BaCr2O4 (space group Pmmn) by r2SCAN, quasi-harmonic to first order => r2SCAN-calculated average linear thermal expansivity at T = 300 K 6.5 ×10⁻⁶ K⁻¹, r²SCAN mean coefficient of linear thermal expansion (CLTE) between 300 and 1000 K 7.8 ×10⁻⁶ K⁻¹, mode-averaged Grüneisen parameter at 300 K calculated with the r²SCAN functional 1.03, (∂P/∂T)_V at 300 K (r2SCAN) 2.44 MPa/K